First-principles data

Calculations on PbSnI6 (R3) with GW (G0W0 from PBE) yield a calculated band gap of 1.39 eV.

Calculations on SnPbO3 (Pm-3m) with DFT (LDA) (remark: doubtful) yield a DOS within ~0.2 eV of EF of 0.126 states/eV per atom.

With PET-MAD-S 1.6 (machine-learned potential), we obtain for KNaI2 (R-3m) (+1.5% biaxial strain parallel to (0001)) an average volume per atom of 39.0 Å3/atom.

Calculations on CsSb2 (Fd-3m) with DFT-r2SCAN (remark: doubtful) yield a heat of formation of -0.27 eV/atom.

With DFT-PBEsol, we obtain for BaSrHfZrO6 (P4/nmm) an average volume per atom of 14.2 Å3/atom.

With HSE06@PBE, we obtain for WMoS3Se (P3m1) (-4.5% biaxial strain in the (0001) plane) a calculated band gap of 1.36 eV.

Calculations on In4AlP5 (Imm2) (at 6 GPa) with MACE-MPA-0 (machine-learned potential) yield an average volume per atom of 23.7 Å3/atom.

With PBE+U, we obtain for Na3BiCo2O6 (C2/m) a net magnetization of 0.50 μB/atom.

Calculations on Ni7AuIn4 (P-6m2) (at 8 GPa) with DFT-PBEsol yield an a-axis length of 4.269 Å, a unit-cell parameter c of 10.35 Å, a ρ of 10.85 g/cm^3 and an average nearest-neighbour interatomic distance of 2.484 Å.

Calculations on TiTaC2 (P2/m) (under uniaxial strain of +1.5% in the [001] direction) with DFT-r2SCAN yield an a-axis length of 5.374 Å, a b lattice parameter of 3.108 Å, a unit-cell parameter c of 7.745 Å, a ρ of 9.737 g/cm^3, an average nearest-neighbour interatomic distance of 2.183 Å and a distance from titanium to the closest atom in its first coordination shell of 2.171 Å.

Calculations on a sheet of AgCrP2Se6 with DFT-PBEsol yield a calculated band gap of 0.92 eV.

With rigid-ion Morse (force field), we obtain for BaSrCa2Ti4O12 (I4/mmm) ((001) biaxial strain, ε∥ = +3%, ε⊥ = 0) an E_strained − E_unstrained of 23.43 meV per atom and a mean in-plane stress (negative in compression) of 9.653 GPa.

Calculations on SbB3N2P2 (Pm) (at 20 GPa) with DFT-PBEsol yield a DOS within ~0.2 eV of EF of 0.191 states/eV per atom.

With TPSS, we obtain for AuInSeTe (P3m1) a heat of formation of -0.12 eV/atom.

Calculations on La3YO6 (R-3) (-2% biaxial strain parallel to (0001)) with HSE06@PBE yield a calculated Eg (direct) of 5.637 eV.

With DFT-PBE, we obtain for SnGeS2 (Pmc21) a calculated Eg (direct) of 1.181 eV.